Calculated properties

Crystal  Space group  Case  Method  Remark  Result
the gas-phase dissociative electron attachment e⁻ + BCl2(OiPr) → BCl(OiPr) + Cl⁻  -  -  CCSD(T)//ωB97X-D3(BJ)  not checked against measurements  thermochemical onset at 0 K 1.60 eV
bixbyite In2O3  Ia-3  Ge on In's site, S6-symmetric In site, charge +1, no free-carrier scattering, 1e20 defects/cm³  PBEsol (partly with r2SCAN force constants) + T-matrix and Boltzmann transport  the same calculation in r2SCAN missed its lab check on dopants that give free carriers; the defect's scattering is probably a little low  κ<sub>L</sub> at 200 K 20.5 W/(m K); κ<sub>L</sub> at 400 K 8.90 W/(m K); κ<sub>L</sub> at 600 K 5.95 W/(m K)
β-Si<sub>3</sub>N<sub>4</sub>(0001) surface with 6.0 NH<sub>2</sub> and 6.0 NH groups per nm²  -  O atom (in a molecule with no bond to the surface; bonded to H and C; donating an H bond to N) of intact adsorbed acetic acid, coverage 0.67 per nm²  HSE06 ΔSCF on r2SCAN+rVV10 geometries  its lab check passed, but had no case like this  O 1s binding energy (referenced to the vacuum level of the adsorbate-free surface, calibrated to one measured line) 536.75 eV
the sublimation 1/3 Cu3(C5ClF6N2)3(s) → CuC5ClF6N2(g) (C5ClF6N2 has SMILES FC(F)(F)c1n[n-]c(C(F)(F)F)c1Cl)  -  molecular crystal, space group P-1, 2 formula units per primitive cell, an ordered model of a disordered crystal  rev-vdW-DF2  this method missed its lab check on differences between like compounds; this functional's sublimation energies depend on the pseudopotentials  E<sub>sub</sub> (no ZPE or thermal corrections) 298.7 kJ mol⁻¹; Δ<sub>sub</sub>H at 298 K (approximated by static Δ<sub>sub</sub>E − 2RT) 293.7 kJ mol⁻¹
low quartz (SiO<sub>2</sub>)  -  S atom occupying an O lattice site, charge +1, spin 1/2, about C1 symmetry, nucleus: O with 2 Si at 1.58 to 1.63 Å, 3.01 Å from the atom with the most spin  DD-PBE0 on HSE06 geometries  -  isotropic hyperfine parameter a for ¹⁷O -3.30 MHz; uniaxial hyperfine constant b of the oxygen-17 nucleus (A∥ = a + 2b) -4.45 MHz; quadrupolar coupling constant χ of oxygen-17 -5.52 MHz; atomic spin population (Voronoi partitioning) 0.024 electrons
SiO<sub>2</sub>/Si(001) system with nitrogen incorporation  -  Si atom (bonded to 1 F at 1.62 Å, 1 N at 1.74 Å and 2 Si at 2.33 to 2.36 Å; bonded to the added F; 1.3 Å into the Si from the interface) at a regular Si-Si bond with added F (charge -1; 1.2 Å into the Si from the interface) in a stack  r2SCAN ΔSCF on HSE06 geometries  atoms' shifts narrowly missed their lab check; one small model of the interface; atoms move off their sites; the frozen core made Si's shifts 12% too large in test molecules  Si 2p binding energy shift with respect to the average in the interior of defect-free silicon 1.36 eV
monoclinic P21/c HfO<sub>2</sub> with 6.25% cation-site Ba doping and 3.12% of O sites vacant for charge compensation  -  clamped to the polar phase's (001) plane at +2% biaxial strain, in its own lowest orientation, one quasi-random Hf30Ba2O62 cell  r²SCAN  not checked against measurements  average clamped static dielectric constant 19.2; static permittivity normal to the film at fixed strain, with its long axis in the film's plane and its twofold axis in the film's plane 22.4; tr(ε<sub>∞</sub>)/3 4.48; lowest principal clamped static permittivity ε^S 15.9; intermediate principal static dielectric constant at constant strain 19.1; maximum principal static dielectric constant, strain-clamped 22.7
Sn-substituted anatase TiO<sub>2</sub> (1 Sn on Ti sites per 8 formula units)  -  (001) film at +2% biaxial strain, space group P2, the ideal anatase cell's axes a ≤ b, single domain at 0 K and fixed strain  GGA-PBEsol  the same calculation in r2SCAN+rVV10 missed its lab check; functionals disagree on whether it's polar; the cell is polar, so this may be a frozen ferroelectric's response  through-thickness large-signal dielectric constant κ for a ±1 MV/cm field swing 29.4; out-of-plane induced polarization at 1 MV/cm 2.52 μC cm⁻²; energy density ∫E dP on charging to 1 MV/cm along the surface normal 1.26 J/cm³
one H2 molecule on free-standing pristine monolayer InSe  -  -  r2SCAN+rVV10  -  change in zero-point energy on going from the free gas to the transition state for passing through 0.143 eV
reaction 2 [Al(CH3)2Cl]2(g) + NiCl2(g) → NiAl(s) + 3 Al(CH3)Cl2(g) + 5 CH3(g)  -  -  r2SCAN+rVV10//rev-vdW-DF2  this method missed its lab check, putting depositions too far uphill  reaction energy (electronic) 6.65 eV; thermodynamic driving force as ΔG of reaction at 200 °C, each gas at 1 bar 2.57 eV; thermodynamic driving force as ΔG of reaction at 300 °C, each gas at 1 bar 1.85 eV; thermodynamic driving force as ΔG of reaction at 400 °C, each gas at 1 bar 1.12 eV
bare Cu(111) surface  -  reaction Ta(NMe2)5 → C10H29N5Ta* + H* (by C-H scission; Ta(NMe2)5 = pentakis(dimethylamido)tantalum), 0.88 nm² cell, gas at 10 Pa  transition-state theory on rev-vdW-DF2//r2SCAN+rVV10  this method missed its lab check on sticking probabilities; crowded by its periodic images  Arrhenius activation energy of the reaction from the adsorbed state at 250 °C 0.61 eV; log10 of the first-order rate constant for reaction of the adsorbed species, in s⁻¹, at 250 °C 6.9; log10 of the backward rate constant (s⁻¹) at 250 °C 11.8; log10 of the reaction probability per impingement at T = 250 °C -1.8
gaseous MoO2(acac)⁺  -  cation of: (acetylacetonato)dioxomolybdenum  ωB97M-V//ωB97X-D3(BJ)  -  lowest-energy spin multiplicity 1